Computed values

Calculations on Lu_Ag in chalcopyrite silver aluminum sulfide (1 in 8) with PBEsol yield a substitutional energy of 0.32 eV.
With HSE06, we obtain for B_C (next to 2 Hf and 4 Ta) in HfTa₄C₅ (tetratantalum hafnium pentacarbide) (I4/m) (1 in 15) (remark: doubtful: it includes the strain energy of another functional's geometry) a substitutional energy of 0.30 eV.
Calculations on Br_S in Y₄PSe₂S (P2/m) (1 in 4) with PBEsol yield a substitutional energy of 2.11 eV.
With SevenNet-l3i5 (machine-learned potential), we obtain for Cl_Se (site 2 of 4) in a sheet of ordered Hf₀.₅Zr₀.₂₅Ti₀.₂₅Se₂ (1 in 16) a substitutional energy of -0.91 eV.
Calculations on Mo_Nb in A15 triniobium aluminide (1 in 24) with BEEF-vdW (remark: doubtful: it includes the strain energy of another functional's geometry) yield a substitutional energy of -0.03 eV.
Calculations on Zn_Cu in CuHg₂BSe₄ (I-4) (1 in 5) with HSE06 yield a substitutional energy of 0.10 eV.
With PBEsol, we obtain for Ir_Co (next to 8 Fe and 4 Pt) in Fe₆Co₃Pt₄Ni₃ (Cmmm) (1 in 6) a substitutional energy of 0.07 eV.
With PBEsol+D3, we obtain for O_F (site 6 of 6) in ZnAs₂F₁₂ (P-1) (1 in 36) (remark: doubtful: it includes the strain energy of another functional's geometry) a substitutional energy of 3.38 eV.
Calculations on As_Te (site 3 of 3) in ordered PbSe₀.₅Te₀.₅ (Pm) (1 in 6) with PET-MAD-S 1.6 (machine-learned potential) yield a substitutional energy of 0.83 eV.
With r2SCAN+SOC, we obtain for Hg_In in Ca₂Au₃InAl₄ (P-4m2) (1 in 4) a substitutional energy of -0.03 eV.
Calculations on C_O in reidite (zirconium silicate) (I4₁/a) (1 in 16) with LDA (remark: doubtful: it includes the strain energy of another functional's geometry) yield a substitutional energy of 9.50 eV.
Calculations on Ir substituting for Cd in Cd2SnO4 (Pbam) (1 in 8) with SevenNet-l3i5+D3(BJ) (machine-learned potential) yield a substitutional energy of 3.89 eV.
Calculations on Bi_Sn in MgAg₂SnSe₄ (I-4) (1 in 4) with MACE-MPA-0 (machine-learned potential) yield a substitutional energy of 0.77 eV.
With r2SCAN+rVV10, we obtain for Hf_Ti in TiSiC₂ (Pmc2₁) (1 in 8) a substitutional energy of 0.05 eV.
Calculations on Nb_V (site 2 of 3) in V₅Pd (C2/m) (1 in 20) with vdW-DF2 (remark: doubtful: it includes the strain energy of another functional's geometry) yield a substitutional energy of 0.28 eV.
With HSE06, we obtain for Cu_Ni in MoPtNi₄ (F-43m) (1 in 16) a substitutional energy of 0.03 eV.
Calculations on Bi_Te in ordered Mg₀.₂₅Zn₀.₇₅Se₀.₇₅Te₀.₂₅ (P3m1) (1 in 4) with PBEsol yield a substitutional energy of 1.74 eV.
Calculations on Se substituting for Te (3-fold site) in Cs2BaCd2Te4 (P-1) (1 in 12) with r2SCAN yield a substitutional energy of -0.24 eV.
Calculations on Ag_Au (next to 2 Si) in Ba₂Au₃Si (Pmm2) (1 in 12) with PBEsol yield a substitutional energy of 0.78 eV.
With HSE06, we obtain for Sb substituting for Se in LiH2SeI (Pmma) (1 in 8) (remark: doubtful: it includes the strain energy of another functional's geometry) a substitutional energy of 1.96 eV.
With rev-vdW-DF2, we obtain for Al_Ni in Mg₂Ni₃B (R-3m) (1 in 12) (remark: doubtful: it includes the strain energy of another functional's geometry) a substitutional energy of 0.06 eV.
With LDA, we obtain for As_N (site 2 of 3) in Hf₄Zr₂CN₅ (C2/m) (1 in 15) (remark: doubtful: it includes the strain energy of another functional's geometry) a substitutional energy of 6.02 eV.
With LDA, we obtain for Ag substituting for Sn in chalcopyrite CdSnAs2 (I-42d) (1 in 8) a substitutional energy of 1.94 eV.
With r2SCAN+D3(BJ), we obtain for Au_Pd in PdNb₂S₄Se₂ (C2/m) (1 in 5) a substitutional energy of 1.09 eV.
With PBEsol, we obtain for Se_Br in Cs₂SnBr₂Cl₄ (I4/mmm) (1 in 8) a substitutional energy of 2.51 eV.
With HSE06, we obtain for Pb substituting for Ga in ScIrGa (Pnma) (1 in 8) a substitutional energy of 1.50 eV.
With LDA, we obtain for In_Ge in GeS₂ (germanium disulfide) (I-42d) (1 in 16) (remark: doubtful: it includes the strain energy of another functional's geometry) a substitutional energy of 0.87 eV.
Calculations on W_Au in AuIn₂ (Fm-3m) (1 in 8) with MS-PBEl (remark: doubtful: it includes the strain energy of another functional's geometry) yield a substitutional energy of 3.48 eV.
With r2SCAN, we obtain for Sn_Bi in Ba₂Bi (I4/mmm) (1 in 10) a substitutional energy of 0.81 eV.
Calculations on Cd_Al in Mo₃Al₂C (P4₁32) (1 in 8) with SCAN (remark: doubtful: it includes the strain energy of another functional's geometry) yield a substitutional energy of 0.95 eV.
With WC, we obtain for Sb_V in VWMoMn (F-43m) (1 in 8) (remark: doubtful: it includes the strain energy of another functional's geometry) a substitutional energy of 2.54 eV.
Calculations on Mg substituting for Nb in Nb3Te (Pm-3n) (1 in 24) with r2SCAN-L (remark: doubtful: it includes the strain energy of another functional's geometry) yield a substitutional energy of 1.42 eV.